Simulation summary

Crystal	Symmetry	Case	Method	Remark	Thermopower at 600 K for a doping level of 1e+18 cm⁻³ [μV K⁻¹]	Thermopower at 600 K for a doping level of 1e+19 cm⁻³ [μV K⁻¹]	Thermopower at 600 K for a doping level of 1e+20 cm⁻³ [μV K⁻¹]	Thermopower at 600 K for a doping level of 1e+21 cm⁻³ [μV K⁻¹]
RbVO2(SO4)·3H2O	P21	electrons	HSE06 with spin–orbit coupling	The electrons are so heavy that they may hop rather than move in bands, which the calculation assumes	-791	-592	-394	-190